Calculated properties

## TiTaSi4 (Amm2), neutral H interstitial, 30-atom cell, from the pure elements
PET-MAD-S 1.6 (machine-learned potential) results
ΔE_f: 1.4 eV

## ordered In0.5Ga0.5Sb0.5As0.5 (P3m1), V_In⁰, 36-site supercell, all Δμ = 0 relative to the elemental phases
MACE-MPA-0 (machine-learned potential) results
ΔE_f: 1.7 eV

## PbSb2O3S3 (Cm), neutral O vacancy (site 1 of 2), 27-atom cell, from the pure elements
DFT-LDA results
remark: doubtful: it includes the strain energy of another functional's geometry
ΔE_f: 3.1 eV

## Al3P2As (C222), As_Al⁰ (next to 2 As and 2 P), 24-site supercell, all Δμ = 0 relative to the elemental phases
r2SCAN meta-GGA results
remark: doubtful: it includes the strain energy of another functional's geometry
ΔE_f: 2.9 eV

## tetragonal YOCl (P4/nmm), neutral Cl vacancy, 24-atom cell, from the pure elements
DFT (PBEsol) results
remark: doubtful: it includes the strain energy of another functional's geometry
ΔE_f: 4.6 eV

## Co6TiMgC2 (P4/mmm), Ti_Co⁰ (site 1 of 3), 40-site supercell, all Δμ = 0 relative to the elemental phases
SevenNet-0 (machine-learned potential) results
ΔE_f: -0.4 eV

## ordered GaP0.125As0.75Sb0.125 (Pmm2), P_Ga⁰ (next to 3 As and 1 P), 32-site supercell, all Δμ = 0 relative to the elemental phases
PBE+D4 results
remark: doubtful: it includes the strain energy of another functional's geometry
ΔE_f: 2.4 eV

## Ge2SiC3 (Cm), H_i⁰, 36-site supercell, all Δμ = 0 relative to the elemental phases
DFT-LDA results
remark: doubtful: it includes the strain energy of another functional's geometry
ΔE_f: 1.5 eV

## Fe7Ru (Im-3m), neutral Fe-on-Ru antisite, 32-atom cell, Ru-rich
MACE-MPA-0 (machine-learned potential) results
ΔE_f: -0.5 eV

## AlNb3C2 (P63/mmc), Nb_Al⁰, 48-site supercell, all Δμ = 0 relative to the elemental phases
DFT (PBEsol) results
ΔE_f: 1.7 eV

## Hf2CO (R-3m), O_i⁰, 28-site supercell, all Δμ = 0 relative to the elemental phases
DFT (PBEsol) results
ΔE_f: -3.1 eV

## Hf3ZrO8 (Pmm2), neutral O vacancy (site 3 of 6), 24-atom cell, from the pure elements
r2SCAN meta-GGA results
remark: doubtful
ΔE_f: 6.5 eV

## Ir7Sc4Si6 (Im-3m), V_Ir⁰ (6-fold site), 34-site supercell, all Δμ = 0 relative to the elemental phases
PET-OMat-S (machine-learned potential) results
ΔE_f: 5.0 eV

## Zn2MgTe3 (P-4m2), V_Zn⁰ (site 1 of 2), 24-site supercell, all Δμ = 0 relative to the elemental phases
PET-OMat-S (machine-learned potential) results
ΔE_f: 2.4 eV

## ordered WSe1.75Te0.25 (P3m1), V_W⁰ (site 3 of 4), 36-site supercell, all Δμ = 0 relative to the elemental phases
SevenNet-l3i5 (machine-learned potential) results
remark: doubtful: it includes the strain energy of another functional's geometry
ΔE_f: 2.8 eV

## Al2NiRu (Fm-3m), V_Ru⁰, 32-site supercell, all Δμ = 0 relative to the elemental phases
r²SCAN+rVV10 results
ΔE_f: 0.9 eV

## Ta2O5 (Cmmm), neutral O vacancy (site 3 of 3), 28-atom cell, O-rich
SevenNet-l3i5 (machine-learned potential) results
ΔE_f: 6.0 eV

## WNbS2Se2 (P-6m2), W_Nb⁰, 24-site supercell, all Δμ = 0 relative to the elemental phases
optB88-vdW results
remark: doubtful: it includes the strain energy of another functional's geometry
ΔE_f: 0.8 eV

## Li (R-3m), V_Li⁰, +2% biaxial (111) strain, 36-atom supercell, elemental reference states
PET-OMAD-S (machine-learned potential) results
ΔE_f: 0.6 eV
experimental value: Li (bcc, Im-3m): vacancy formation energy = 0.48 eV

## MgTaNbO6 (P42nm), neutral O vacancy (site 2 of 3), 36-atom cell, from the pure elements
PW91 results
remark: doubtful: it includes the strain energy of another functional's geometry
ΔE_f: 6.2 eV

## GeSi2N4 (Pm), Ge_i⁰, 42-site supercell, all Δμ = 0 relative to the elemental phases
PET-OMat-S (machine-learned potential) results
ΔE_f: 4.7 eV

## zinc-blende GaP (F-43m), neutral O interstitial, 32-atom cell, Ga-rich
DFT-LDA results
remark: doubtful: it includes the strain energy of another functional's geometry
ΔE_f: -1.5 eV

## MoW2S4Se2 (P3m1), V_Se⁰ (site 1 of 2), 36-site supercell, all Δμ = 0 relative to the elemental phases
r²SCAN+rVV10 results
remark: doubtful: it includes the strain energy of another functional's geometry
ΔE_f: 2.7 eV

## Ga4SrCsH4 (P2/m), C_i⁰, 40-site supercell, all Δμ = 0 relative to the elemental phases
DFT (PBEsol) results
ΔE_f: 2.0 eV

## Pd2SrGe2 (I4/mmm), V_Pd⁰, 25-site supercell, all Δμ = 0 relative to the elemental phases
LAK results
remark: doubtful: it includes the strain energy of another functional's geometry
ΔE_f: 1.3 eV

## Ag7CuO4 (R-3m), Cu_i⁰, 24-site supercell, all Δμ = 0 relative to the elemental phases
DFT (PBE) results
remark: doubtful: it includes the strain energy of another functional's geometry
ΔE_f: 0.6 eV

## Mo3SnS8 (P-6m2), S_Mo⁰ (site 2 of 2), 36-site supercell, all Δμ = 0 relative to the elemental phases
optB88-vdW results
remark: doubtful: it includes the strain energy of another functional's geometry
ΔE_f: 5.4 eV

## Zn4CdMgO6 (P3m1), V_O⁰ (site 3 of 6), 36-site supercell, all Δμ = 0 relative to the elemental phases
MACE-MPA-0 (machine-learned potential) results
ΔE_f: 4.3 eV

## Li3PS2Se2 (C2), V_Se⁰, 32-site supercell, all Δμ = 0 relative to the elemental phases
DFT (PBEsol) results
ΔE_f: 1.2 eV

## W4SSe7 (P3m1), neutral W interstitial, 36-atom cell, from the pure elements
rev-vdW-DF2 results
ΔE_f: 4.6 eV

## Sn3SSe5 (P3m1), V_S⁰, 36-site supercell, all Δμ = 0 relative to the elemental phases
DFT-LDA results
ΔE_f: 1.5 eV

## α-cristobalite SiO2 (P41212), neutral Si vacancy, 24-atom cell, O-rich
WC results
remark: doubtful: it includes the strain energy of another functional's geometry
ΔE_f: 7.6 eV